Calculated properties

| crystal | space group | case | method | remark | result |
|---|---|---|---|---|---|
| LuNbO4 | I4_1/amd, no. 141 | - | WC | - | hole effective mass (harmonic mean over directions) 1.466 m_e |
| tetragonal Ni3P | - | uniaxially strained by +2.4% along [001], zero transverse strain | r²SCAN | - | density of states within about 0.4 eV of the Fermi energy 0.634 states/eV per atom; elastic strain energy 4.642 meV/atom; tension-positive uniaxial stress 6.194 GPa |
| Ti2PdNiSi4 | Pm, no. 6 | uniaxially strained by -3.6% along [010], zero transverse strain | PBEsol | - | density of states within about 0.2 eV of the Fermi energy 0.389 states/eV per atom; elastic strain energy 16.83 meV/atom; tension-positive uniaxial stress -11.62 GPa |
| CrNi6Al | P4/mmm, no. 123 | - | AM05 | doubtful: it includes the strain energy of another functional's geometry | formation energy -0.3 eV per atom |
| LiCu2InTiSe4 | P-42m, no. 111 | - | PBEsol | - | formation energy -0.6 eV per atom |
| Rh5Al3 | Cmmm, no. 65 | +1% biaxial strain parallel to (001), zero out-of-plane strain | PBEsol | - | density of states within about 0.2 eV of the Fermi energy 0.660 states/eV per atom; elastic strain energy 3.883 meV/atom; half-trace of the in-plane stress tensor (compression negative) 4.750 GPa |
| Mg3Sc2O6 | R3m, no. 160 | - | PBEsol | - | CBM effective mass 0.79 m_e |
| Ti4Co2LiIn4 | P2/m, no. 10 | - | r²SCAN | - | formation energy -0.3 eV per atom |